| Crystal | System | Functional | Remark | Result |
|---|---|---|---|---|
| hydroxylated α-Al2O3(0001), with 15.3 bridging OH per nm² | C atom (in C12H27HfO3; bonded to 3 H and C; one of 9 alike) of the adsorbed product of the step O-H* + Hf(OtBu)4 → O-Hf(OtBu)3* + tBuOH, coverage 0.73 per nm² | r2SCAN+rVV10 | the product may have lower forms | C–H bond length 1.09 Å; C-C bond distance 1.53 Å; height along the surface normal, measured from the adsorbate-free slab's topmost heavy atom 3.2 Å |
| fluorinated monoclinic HfO2(-111), with 18.3 F per nm² | C atom (bonded to 3 H and N; one of 4 alike) of intact adsorbed SiMe2(NMe2)2, coverage 0.76 per nm² | r2SCAN+rVV10 | the surface is metastable, as it has a lower form; a bond of the surface opens | C–H bond length 1.09 Å; C–N bond length 1.49 Å; height along the surface normal, measured from the adsorbate-free slab's topmost heavy atom 1.9 Å |
| amorphous SiO₂ with 4.1 OH groups/nm² | C atom (bonded to H and 2 C; one of 4 alike) of intact adsorbed MgCp2, surface coverage 0.69 nm⁻² | r2SCAN+rVV10 | one small patch, and a learned potential made the glass; the surface is metastable, as it has a lower form; partly dissociated, with a bond stretched by over 18% | C–H bond length 1.08 Å; shortest C–C bond length 1.40 Å; d_max(C–C) 1.43 Å; height along the surface normal, measured from the adsorbate-free slab's topmost heavy atom 2.2 Å |
| gaseous tert-butanethiol (tBuSH) | C atom (bonded to 3 H and C; one of 3 alike), isolated gas-phase molecule | r2SCAN+rVV10 | - | C–H bond length 1.09 Å; C-C bond distance 1.52 Å |
| gaseous pentamethylcyclopentadiene (C5Me5H) | C atom (bonded to H and 3 C), isolated molecule | r2SCAN+rVV10 | - | C–H bond length 1.10 Å; shortest C–C bond length 1.51 Å; d_max(C–C) 1.53 Å |
| bare non-crystalline InGaZnO₄ | C atom (bonded to 3 H and Si; one of 3 alike) of intact adsorbed SiHMe3, surface coverage 0.86 nm⁻² | r2SCAN+rVV10 | one small patch, and a learned potential made the glass; at best metastable, as a reacted form is lower | C–H bond length 1.09 Å; C–Si bond length 1.86 Å; height along the surface normal, measured from the adsorbate-free slab's topmost heavy atom 1.8 Å |
| bare Mo(110) | C atom (in C5H5Co; bonded to H, 2 C and Co; one of 5 alike) of the adsorbed product of the step Co(C5H5)(CO)* → Co(C5H5)* + CO* (earlier: CoCp(CO)2 dissociates at its bond to CO), coverage 0.89 per nm² | r2SCAN+rVV10 | the product may have lower forms | C–H bond length 1.08 Å; shortest C–C bond length 1.42 Å; d_max(C–C) 1.43 Å; C–Co bond length 2.10 Å; height along the surface normal, measured from the adsorbate-free slab's topmost heavy atom 3.4 Å |
| Ru(0001) with one hcp-bound O atom per four top-layer Ru atoms (2×2 periodicity) | C atom (bonded to H and 2 C, and to Ru of the surface) of intact adsorbed Pt(MeCp)Me3, surface coverage 0.99 nm⁻² | r2SCAN+rVV10 | partly dissociated, with a bond stretched by over 18% | C–H bond length 1.10 Å; shortest C–C bond length 1.46 Å; d_max(C–C) 1.47 Å; r(C_ads–Ru_surf) 2.21 Å; height along the surface normal, measured from the adsorbate-free slab's topmost heavy atom 1.0 Å |